DFT results

We ran ωB97X-D3(BJ) on gaseous MoCl5(thf)⁺ (singlet, cation of: pentachloro(tetrahydrofuran)molybdenum) and found that its widest Cl–Mo–O angle is 180 deg.